Simulation summary

HSE06 ΔSCF on r2SCAN+rVV10 geometries predicts that an N atom (bonded to H and 2 C, and to Si of the surface) of intact adsorbed HNMe2 on non-crystalline SiO₂ carrying 4.1 fluorine atoms per nm² of surface (surface coverage 0.69 nm⁻²) (remark: not checked against measurements; one small patch, and a learned potential made the glass; the surface is metastable, as it has a lower form) has a N 1s core-level shift relative to N bonded to H and 2 C in gas-phase HNMe2 of 2.15 eV.